r2SCAN meta-GGA run on KZr2Ir2Pt2AlAs2 (space group R3m) finished: magnetic moment per atom = 0.00 μB per atom
r2SCAN meta-GGA run on Zr8Tl5C6 (space group P2/m) finished: magnetic moment per atom = 0.00 μB per atom
r2SCAN+rVV10 run on WSeS (space group Pnnm) finished: bulk modulus B = 56 GPa
r2SCAN+rVV10 run on Li4Co2Si3 (space group P-62m) finished: D_calc = 3.11 g/cm3, decomposition energy (negative if stable) = 405 meV atom⁻¹, cohesive energy Ec = 3.39 eV/atom, density of states at the Fermi energy = 0.45 per eV per atom
r2SCAN meta-GGA run on MgIr5PtZnGa4 (space group Imm2), (010)-oriented surface (remark: on the MgIrPtZn side of (010), nearest to Ir and Mg) finished: r2SCAN E_act for H2O_ads dissociation = 0.72 eV, transition-state energy ETS for dissociative adsorption of H2O (r²SCAN) = -0.02 eV, final-state energy for H2O dissociation onto adjacent sites (r2SCAN) = -1.42 eV
r2SCAN meta-GGA run on LaScSe2S (space group Pnma) finished: calculated lowest direct bandgap = 1.65 eV
HSE06 hybrid DFT run on AuSc15Ge8Se32 (space group C2/m) finished: calculated band gap Eg = 0.34 eV
r2SCAN meta-GGA run on NiIrGe2 (space group C2/m) finished: rigidity modulus = 80 GPa, E = 208 GPa
r2SCAN, with faces that a learned potential relaxed and DFT didn't run on NaCo8Al6Sb2 (space group P4/mmm) finished: formation energy of a 5 nm nanoparticle from MLIP-relaxed slabs (no DFT relaxation) = -0.197 eV/atom
r2SCAN+rVV10 run on BaCu2ZrS4 (space group P2221) finished: magnetic moment per atom = 0.00 μB per atom
r2SCAN+rVV10 run on Tl2In2SeS3 (space group Fmm2) finished: D_calc = 6.49 g/cm3, decomposition energy (negative if stable) = 26 meV atom⁻¹, cohesive energy Ec = 3.40 eV/atom
r2SCAN meta-GGA run on ThNbC2 (space group R-3m) finished: D_calc = 9.95 g/cm3, decomposition energy (negative if stable) = 121 meV atom⁻¹, cohesive energy Ec = 7.32 eV/atom, density of states at the Fermi energy = 0.36 per eV per atom